DFT results

Q: What does PBEsol on rescaled r2SCAN geometries give for He bound to the Sc vacancy in cubic ScAl (space group Pm-3m, no. 221) (He with 8 Al and 6 Sc neighbors) (remark: not checked against measurements)?
A: The binding energy of interstitial He to the vacancy (positive if they attract, without zero-point energy) is 1.71 eV and the binding energy of interstitial He to the vacancy (positive if they attract, with zero-point energy from r2SCAN) is 1.74 eV.